Computed values

[r²SCAN] WRu3 (Imm2): PDOS(EF) of tungsten 5d orbitals per eV per atom of W = 0.77, PDOS(EF) of ruthenium 4d orbitals per eV per atom of Ru = 0.69
[r²SCAN] La4RuCu (C2/c): dNN(La–Ru) = 2.60 Å, dNN(La–Cu) = 3.04 Å
[r²SCAN] Hf₄S₈Sn (R-3m): DOS(EF) = 0.35 per eV per atom
[r2SCAN+U shifted to the HSE06 gap] CdO₃V (Pnma): a-axis refractive index at 589 nm = 2.08, real part of the refractive index for E ∥ b at 589 nm = 2.05, refractive index along the c axis at 589 nm = 2.21